Computed values

RPBE//r2SCAN+rVV10 run on SiO2(101) (α-cristobalite, 4.9 single silanols/nm²), reaction O-Si(SiCl3)Cl2* + H2O → O-SiCl2(OH)* + SiHCl3 (co-reactant's ligand exchange; following O-H* + Si2Cl6 → O-Si(SiCl3)Cl2* + HCl; the grafted Si is bonded to one O of the surface; SiCl3 = trichlorosilyl), 1.63 nm² cell (remark: r2SCAN+rVV10 missed its lab check on barriers; a higher saddle may lie on the way; other bonds change too) finished: E_a (from the adsorbed state) = 2.00 eV, transition state energy E_TS referenced to the non-interacting reactants = 1.59 eV, reverse activation energy relative to the adsorbed products = 2.49 eV
rev-vdW-DF2//r2SCAN+rVV10 run on (111)-oriented germanium in which every top surface atom carries one Cl atom, etch step F(g) → F (on the site's own Ge), with none of the surface's bonds parted (the first reaction of F• near the Ge-Ge back bond of (*Ge)3GeCl), 1.25 nm² cell (remark: r2SCAN+rVV10 missed its lab check on barriers; a barrierless path may exist; a state is metallic, and so sensitive to the k-mesh; another bond may react more easily; semilocal DFT tends to lower or remove radicals' barriers; the etchant has already bound at the start; the saddle may be that of another motion) finished: forward barrier from the starting geometry of the path = 0.09 eV, transition state energy E_TS referenced to the free reactants = -2.93 eV